Calculated properties

Task: estimate the GGA-PBEsol result for Cl substituting for Si at the coincidence interface of B20 CoSi(001) with TiN(001) (one impurity atom per 0.77 nm², near-coincidence match of 4:9 surface cells, in-plane rotation 0°, misfit accommodated by straining TiN -2.4% and -2.4%) (remark: not checked against measurements; an idealized interface, with no sites tried inside the TiN; the interface was relaxed in a higher electronic state).
Answer: E_seg,min (from a substitutional site in bulk CoSi, negative if bound) -2.76 eV